- ZrTaTi2Si4 (Pm): HISS density of states within about 0.2 eV of the Fermi level 0.360 states/eV per atom
- CoNiCu2 (I-4m2): PBEsol density of states within about 0.2 eV of the Fermi level 1.226 states/eV per atom, mean Fermi velocity 2.134 10⁵ m/s, spin polarisation near the Fermi level -72.17 %, shear modulus (Hill average) 77.46 GPa, Young's modulus (Hill average) 205.6 GPa, elastic constant C11 252.1 GPa